DFT results

Pt(C<sub>10</sub>H<sub>12</sub>N<sub>2</sub>O<sub>8</sub>)²⁻ ion in water solution, square planar, singlet, ligand bound by 2 amine N and 2 carboxyl O; ligand, in any protonation state: ethylenediaminetetraacetate | ωB97M-V/SMD//B3LYP-D4 with no outer waters | intrinsic atomic orbital partial charge on platinum: 0.79 e | intrinsic atomic orbital charge on the ethylenediaminetetraacetate ligand: -2.79 e
amorphous In-Zn mixed oxide with a molar In-to-Zn ratio of 1:1, Zn atom (bonded to 4 O; 3.20 Å from the defect) at an O vacancy (charge 0; the missing O was bonded to 3 In; nearest metals In at 2.0 Å, In at 2.3 Å, In at 2.6 Å, Zn at 3.2 Å and Zn at 3.3 Å) | HSE06 on r2SCAN geometries (remark: such values missed their lab check; a learned potential made the glass; it may ionize in a larger cell) | electric quadrupole interaction constant C_Q(⁶⁷Zn): 22.4 MHz
alpha-Al2O3 (R-3c), Ru on Al's site, charge -2, spin 1/2, about C1 symmetry, nucleus: O with 4 Al at 1.84 to 2.02 Å, 4.77 Å from the atom with the most spin | DFT-HSE06 (remark: this charge is never the stable one) | ¹⁷O principal hyperfine coupling constant (smallest in magnitude): -5.03 MHz | intermediate-magnitude principal value of the ¹⁷O hyperfine tensor: -5.06 MHz | ¹⁷O HFC principal value A<sub>ii</sub> (greatest in magnitude): -7.14 MHz | A<sub>iso</sub>^core(¹⁷O): 0.38 MHz
antipolar orthorhombic (Pbca) Hf0.5Zr0.5O2 with Ho on 18.8% of the cation sites and compensating vacancies on 4.69% of the O sites, stress-free, one quasi-random Hf13Zr13Ho6O61 cell | r2SCAN+rVV10 (remark: the antipolar phase is strongly distorted; a more distorted form of the stress-free antipolar phase is lower) | ECN(Ho): 6.6 | average length of bonds to Ho: 2.291 Å | ECN(Hf): 6.5 | average length of bonds to Hf: 2.128 Å | ECN(Zr): 6.6 | average length of bonds to Zr: 2.141 Å
amorphous mixed oxide of indium, gallium and zinc in the atomic proportions 1:4:1, O atom (bonded to 1 In, 1 Ga and 2 Zn; 3.49 Å from the defect) at an O vacancy (charge 0; the missing O was bonded to 2 Ga; nearest metals Ga at 1.7 Å, Ga at 1.7 Å, Zn at 2.7 Å, Ga at 2.9 Å and Zn at 3.1 Å) | LAK on r2SCAN geometries (remark: such values missed their lab check; a learned potential made the glass) | ¹⁷O quadrupolar coupling constant C_Q: -1.90 MHz
elementary step CH<sub>3</sub>CH(CH<sub>3</sub>)OH* ⟶ CH<sub>3</sub>C(CH<sub>3</sub>)OH* + H* on a Ru(0001) surface precovered with 4-isopropyltoluene at 0.6 nm⁻², 1.59 nm² cell, cymene: p-cymene | harmonic transition-state theory on r2SCAN+rVV10//rev-vdW-DF2 (remark: the same calculation in rev-vdW-DF2 missed its lab check on clean surfaces' barriers; may be too fast, as any rise to the separated fragments isn't counted) | log10 of the forward rate coefficient in s⁻¹ at 200 °C: 4.9 | log10 of the forward rate coefficient in s⁻¹ at 300 °C: 6.2 | log10 of the forward rate coefficient in s⁻¹ at 400 °C: 7.1
AlH<sub>2</sub>F* → AlHF* + H* on Al/Ru-terminated RuAl(110) | harmonic transition-state theory on rev-vdW-DF2 (remark: this method missed its lab check on barriers) | log10 of the forward rate coefficient in s⁻¹ at 200 °C: 12.4 | log10 of the forward rate coefficient in s⁻¹ at 300 °C: 12.5 | log10 of the forward rate coefficient in s⁻¹ at 400 °C: 12.6 | reactive sticking coefficient at 300 °C (log10): 0.0
cubic diamond (C), H<sub>i</sub>–V<sub>C</sub> complex, net spin 0 μB at charge +1 and 1 μB at charge 0 | DFT-HSE06 (remark: may be a broken-symmetry spin state; such values missed their lab check) | reorganization energy in charge state +1, from the optimized geometry of charge state 0: 0.13 eV | Huang–Rhys factor S for relaxation in charge state +1 from the geometry of charge state 0: 1.4 | effective mode energy in charge state +1, one-dimensional +1/0 configuration coordinate: 94 meV | reorganization energy in charge state 0, from the optimized geometry of charge state +1: 0.13 eV | Huang–Rhys factor S for relaxation in charge state 0 from the geometry of charge state +1: 1.4 | effective mode energy in charge state 0, one-dimensional +1/0 configuration coordinate: 94 meV